First-principles data

Calculations on C at the (10-13)[1-210] symmetric tilt grain boundary in hcp Ru (one solute atom per 0.67 nm²) with r²SCAN (remark: not checked against measurements; the host has moments that may be an artifact) yield a free-surface segregation energy from an interstitial site in bulk Ru (negative if bound) (solute at its most stable site on either fracture surface) of -1.71 eV.